ωB97X-D3(BJ) predicts that the gas-phase reaction Ir(hfac)(CO)2 + SiH2Cl2 → Ir(SiH2Cl)(hfac)Cl(CO)2 (hfac: hexafluoroacetylacetonate) has a q_Hirshfeld(Ir) in the product of 0.20 e.

ωB97X-D3(BJ) predicts that the oxidative addition (OA) of gaseous H2S to gaseous Ir(acac)(CO) giving gaseous IrH(acac)(SH)(CO) (acac: acetylacetonate) has a q_Hirshfeld(Ir) in the product of 0.23 e.